[DFT (PBE)] rhombohedral RhCo (R-3m, #166), (10-10) face, 4.6 Å thin film: average nearest-neighbor distance = 2.457 Å, slab thickness d between the centres of the outermost atoms = 3.445 Å, separation of the closest pair of atoms = 2.401 Å
[DFT (PBEsol)] PdPtTeSeS2, freestanding sheet (remark: doubtful): VBM depth below vacuum = 5.01 eV
[HSE06 hybrid DFT] Ge2Sb2SeS4 (Cm) (remark: doubtful: it includes the strain energy of another functional's geometry): mixing enthalpy with respect to Cm Ge2Sb2Se5 and Cm Ge2Sb2S5 = 8.806 meV atom⁻¹
[DFT (PBE)] ZrN, thin (10-10)-oriented layer, around 11 angstroms thick, outermost nitrogen swapped out for arsenic: near-Fermi-level density of states (DOS, window half-width ≈ 0.2 eV) = 0.490 states/eV per atom
[MACE-MPA-0 (machine-learned potential)] WMo2Si6 (C222): heat of formation = -0.41 eV atom⁻¹
[rev-vdW-DF2] HfZrN2 (I41/amd): mean atomic volume = 11.7 A^3/atom
[r2SCAN meta-GGA] In2Ga2SSe3 (Cm), sheet, 1 layer: effective mass of electrons = 0.18 m_e
[DFT (PBEsol)] monoclinic NaSc2AgO4 (C2/m, #12), (010) face, 8.0 Å thin film: VBM depth below vacuum = 4.79 eV
[DFT (PBE)] In2AsSb (Pmn21), (100) surface, 9.1 Å film: average nearest-neighbor distance = 2.710 Å, slab thickness d between the centres of the outermost atoms = 7.622 Å, separation of the closest pair of atoms = 2.653 Å
[DFT (PBE)] In, thin (111)-oriented layer, around 10 angstroms thick, outermost indium swapped out for strontium (remark: doubtful): near-Fermi-level density of states (DOS, window half-width ≈ 0.2 eV) = 0.822 states/eV per atom
[DFT (PBE)] trigonal Mo2WO9 (P-3m1, #164): mean atomic volume = 14.0 A^3/atom
[PBE+D3(BJ)] monoclinic VSnS3Se (Cm, #8), freestanding sheet, 1-layer-thick film: average nearest-neighbor distance = 2.426 Å, out-of-plane distance between the outermost atoms = 3.079 Å, unit-cell parameter a = 3.411 Å, cell length b = 6.386 Å
[rev-vdW-DF2] tetragonal Ta2VC3 (I4/mmm, #139), neutral Va_C center (next to 5 Ta and 1 V), 30-site supercell: near-Fermi-level density of states (DOS, window half-width ≈ 0.4 eV) = 0.458 states/eV per atom
[MACE-MPA-0+D3(BJ) (machine-learned potential)] 4H-SnS2, freestanding sheet, N = 4 layers: energy of cleavage = 0.38 J m-2
[DFT (PBE)] trigonal ZrWS3Se (P3m1, #156), neutral V_W center, 24-site supercell: near-Fermi-level density of states (DOS, window half-width ≈ 0.4 eV) = 0.533 states/eV per atom
[DFT (PBEsol)] RuTeSe (Pmn21), P substituting for Se, 1 in 8: unit-cell parameter a = 3.841 Å, cell length b = 6.160 Å, c-axis lattice parameter = 5.080 Å, mean distance between the dopant and its 4 nearest neighbours = 2.445 Å, ΔV/V (per-atom volumes) = -0.949 %
[PET-MAD-S 1.6 (machine-learned potential)] PbSnO2 (Imma): mean atomic volume = 20.0 A^3/atom
[DFT (PBEsol)] orthorhombic CeZr3O8 (Amm2, #38), In_Zr center (site 1 of 2), substitution level 1/6: net magnetic moment of the simulation cell (spin only) = 1 μ_B, largest single-site spin moment (m_max) = 0.174 μ_B
[PET-MAD-S 1.6 (machine-learned potential)] trigonal CdHgSeTe (P3m1, #156), (11-20) face, 9.1 Å thin film: E_surf = 0.20 J m-2
[DFT-LDA] 3R-TaS2 (R3m), sheet, 1 layer: near-Fermi-level density of states (DOS, window half-width ≈ 0.2 eV) = 0.756 states/eV per atom
[PET-OMat-S (machine-learned potential)] CuAu-ordered Ga2SbAs (P-4m2): G_H = 33.33 GPa, Hill-averaged Young's modulus = 82.21 GPa, mixing enthalpy with respect to F-43m GaAs and F-43m GaSb = 26.77 meV atom⁻¹, Poisson's ratio (Voigt–Reuss–Hill average) = 0.233, longitudinal acoustic velocity (polycrystalline average) = 4.295 km/s, polycrystalline transverse sound velocity = 2.534 km/s
[SevenNet-0+D3(BJ) (machine-learned potential)] rhombohedral Sb2SSeTe (R3m, #160), neutral Te_i center, supercell size: 35 atoms, reference: pure elements: E_f = 1.33 eV
[DFT-LDA] MgCuO2 (I41/amd), (001) surface, 4.5 Å film: near-Fermi-level density of states (DOS, window half-width ≈ 0.2 eV) = 0.340 states/eV per atom
[DFT (PBE)] hexagonal Sc2In (P63/mmc, #194), (11-20) face, 7.6 Å thin film: work function φ = 3.82 eV
[PET-MAD-S 1.6 (machine-learned potential)] trigonal Al6P5N (P31m, #157): G_H = 56.11 GPa, Hill-averaged Young's modulus = 140.9 GPa, elastic stiffness coefficient c11 = 176.5 GPa, elastic stiffness coefficient c12 = 63.98 GPa, elastic stiffness coefficient c13 = 45.21 GPa, elastic stiffness coefficient c33 = 203.8 GPa
[PET-OMat-S (machine-learned potential)] WMoSi4 (Cmmm), neutral W vacancy, 48-atom cell, from the pure elements: E_f = 3.60 eV
[DFT (PBEsol)] orthorhombic PbCd2S3 (Imm2, #44), (100) face, 4.2 Å thin film: E_surf = 0.27 J m-2
[DFT (PBEsol)] TiO2(B), (100) face, 17.5 Å thin film: E_surf = 0.83 J m-2 [experiment: TiO2 (rutile, P42/mnm): mean surface energy 2.2 J/m² (calorimetry)]
[AM05] rhombohedral TaTiB2 (R-3m, #166), (10-10) face, 4.7 Å thin film: near-Fermi-level density of states (DOS, window half-width ≈ 0.2 eV) = 0.606 states/eV per atom
[DFT (PBEsol)] tetragonal RhCuAl2 (P4/mmm, #123), Hg_Al center, substitution level 1/16: substitutional energy = 1.64 eV
[AM05] monoclinic Ga4Al2P5N (C2, #5), neutral V_Ga center (next to 4 P), 36-site supercell: computed widest band gap in the vicinity of the Fermi level = 0.550 eV, computed ε(lowest unoccupied) − ε(highest occupied) = 0.000 eV
[r2SCAN meta-GGA] monoclinic Ge5HfN8 (Pm, #6), C_N center (site 1 of 8), substitution level 1/16: net magnetic moment of the simulation cell (spin only) = 1 μ_B, largest single-site spin moment (m_max) = 0.485 μ_B